Calculated properties

* Zn₄YCa₃ [P4/mmm]: r²SCAN magnetic moment per atom 0.00 μB/atom
* Bi₂O₂Te (bismuth oxytelluride) [I4/mmm]: r²SCAN EPC constant λ at an n-type doping level of 0.05 electrons/atom (r2SCAN) 0.363, logarithmic moment ω_log of the r2SCAN Eliashberg spectral function at a doping level of 0.05 e⁻/atom 12.2 meV, anisotropic Tc at a doping of 0.05 electrons per atom (r2SCAN) 0.3 K, r2SCAN superconducting transition temperature at a doping of 0.05 electrons per atom 0.3 K